DFT results

Task: estimate the PBE+D3(BJ) result for tetragonal Si2CO2 (I-4m2).
Answer: conduction-band effective mass 0.61 m_e

Task: estimate the GGA-PBEsol result for monoclinic Ge2Bi2SeTe4 (Cm) (remark: doubtful: the gap is so narrow that the bands may be inverted).
Answer: conduction-band effective mass 0.15 m_e

Task: estimate the GGA-PBE result for triclinic Al5InWO12 (P1).
Answer: conduction-band effective mass 2.92 m_e

Q: What does GGA-PBE give for monoclinic MgSbF5 (P21/c) ((010) biaxial strain, ε = +0.8%)?
A: The conduction-band effective mass is 0.92 m_e.

Q: What does WC give for orthorhombic hafnium germanate (HfGeO4) (Cmmm)?
A: The conduction-band effective mass is 0.32 m_e.

Q: What does r2SCAN+D3(BJ) give for rhombohedral ordered BiSbS1.5Se1.5 (R3m) ([1-100] axis strained uniaxially by +1%)?
A: The conduction-band effective mass is 0.21 m_e.

Q: What does PBE+D3(BJ) give for InGaAlP3 (Imm2)?
A: The conduction-band effective mass is 0.13 m_e.

Q: What does r²SCAN give for h-boron nitride (P63/mmc) ([11-20] axis strained uniaxially by +1%)?
A: The conduction-band effective mass is 0.55 m_e.

Task: estimate the GGA-PBEsol result for Mg4GeSiO8 (P3m1) (-0.8% uniaxial strain along [0001]).
Answer: conduction-band effective mass 0.41 m_e

Task: estimate the GGA-PBE result for rhombohedral ScZnAlO4 (R3m).
Answer: conduction-band effective mass 0.41 m_e

Q: What does GGA-PBE give for rhombohedral ordered In0.5GaAl0.5O3 (R3)?
A: The conduction-band effective mass is 0.24 m_e.

Q: What does WC give for cubic YAl3N4 (Pm-3m) (with the lattice vectors of ScAl3N4)?
A: The conduction-band effective mass is 0.31 m_e.

Q: What does GGA-PBE give for orthorhombic strontium magnesium fluoride (SrMgF4) (Cmc21) ((001) biaxial strain, ε = +2%)?
A: The conduction-band effective mass is 0.55 m_e.

Q: What does optB88-vdW give for Ba2ScNbO6 (P4/mmm) (-1% biaxial strain in the (001) plane) (remark: doubtful)?
A: The conduction-band effective mass is 0.44 m_e.

Q: What does rev-vdW-DF2 give for trigonal ScAlP2 (P3m1)?
A: The conduction-band effective mass is 0.77 m_e.

Task: estimate the GLLB-SC result for monoclinic TiMoN2O2 (C2/m) ((010) biaxial strain, ε = -0.5%).
Answer: conduction-band effective mass 1.23 m_e

Q: What does r2SCAN+D3(BJ) give for α-sodium hydroxide (Cmcm)?
A: The conduction-band effective mass is 0.52 m_e.

Task: estimate the GGA-PBE result for Mg3CdSnSiO8 (R3m).
Answer: conduction-band effective mass 0.30 m_e

Task: estimate the revPBE result for monoclinic InGaAl4N6 (Cm).
Answer: conduction-band effective mass 0.25 m_e

Q: What does optB88-vdW give for orthorhombic ordered Sn0.25Ge0.25Si0.5O2 (Cmmm) (+1.6% (001) biaxial strain, out-of-plane dimension fixed)?
A: The conduction-band effective mass is 0.26 m_e.

Q: What does GGA-PBEsol give for orthorhombic ordered GaP0.125As0.75Sb0.125 (Pmm2)?
A: The conduction-band effective mass is 0.03 m_e.

Q: What does GGA-PBE give for monoclinic TaIrO4 (P21/c) (remark: doubtful: the gap is so narrow that the bands may be inverted)?
A: The conduction-band effective mass is 0.97 m_e.

Task: estimate the GGA-PBEsol result for cubic Hf4CoIr3Sb4 (P-43m).
Answer: conduction-band effective mass 1.79 m_e

Task: estimate the GGA-PBE result for barium monoferrite (BaFe2S4).
Answer: conduction-band effective mass 4.44 m_e